With LDA, we obtain for ordered SnS0.5SeTe0.5 in P3m1, no. 156 (at 2 GPa) a DOS within ~0.2 eV of E_F of 0.485 states/eV per atom.